DFT results

Hf$_{3}$Zn$_{4}$Ga$_{2}$ (C2/m) / DFT (r2SCAN) / absorption of a small sphere in water (400 to 700 nm) 14 μm²/μm³ / absorption of a small sphere in water (700 to 1350 nm) 5.4 μm²/μm³